## AlCoPtZr (space group F4̄3m)
HSE06 hybrid DFT results
remark: not the ground state
magnetic moment: 0.5 Bohr magnetons per atom